DFT results

We ran r2SCAN+rVV10 on AgBa<sub>3</sub>O in C2/m and found that its reflectance (450 nm) is 31 %, its reflectance (550 nm) is 35 %, its reflectance (633 nm) is 49 % and its reflectance (650 nm) is 50 %.

When LaPt<sub>4</sub>Zn in Cmmm is calculated with r2SCAN, the reflectance (450 nm) is 56 %, the reflectance (550 nm) is 57 %, the reflectance (633 nm) is 57 % and the reflectance (650 nm) is 57 %.

When Al<sub>6</sub>Ga<sub>12</sub>Ge in R-3 is calculated with r2SCAN, the reflectance (450 nm) is 77 %, the reflectance (550 nm) is 81 %, the reflectance (633 nm) is 83 % and the reflectance (650 nm) is 83 %.

We ran r2SCAN on Mg4Al5 in P63/mmc and found that its reflectance (450 nm) is 77 %, its reflectance (550 nm) is 79 %, its reflectance (633 nm) is 80 % and its reflectance (650 nm) is 79 %.

When Al<sub>7</sub>La<sub>3</sub>Rh<sub>4</sub> in C2/m is calculated with r2SCAN, the reflectance (450 nm) is 52 %, the reflectance (550 nm) is 58 %, the reflectance (633 nm) is 61 % and the reflectance (650 nm) is 61 %.

We ran r2SCAN on Mg<sub>2</sub>Sc<sub>4</sub>Zr in Cmmm and found that its reflectance (450 nm) is 55 %, its reflectance (550 nm) is 58 %, its reflectance (633 nm) is 65 % and its reflectance (650 nm) is 66 %.

We ran r2SCAN+rVV10 on SSe<sub>2</sub>Sn<sub>3</sub> in P-3m1 and found that its reflectance (450 nm) is 67 %, its reflectance (550 nm) is 61 %, its reflectance (633 nm) is 59 % and its reflectance (650 nm) is 59 %.

We ran r2SCAN on Ni<sub>2</sub>Si<sub>3</sub>Ti<sub>3</sub> in Cmcm and found that its reflectance (450 nm) is 46 %, its reflectance (550 nm) is 49 %, its reflectance (633 nm) is 51 % and its reflectance (650 nm) is 52 %.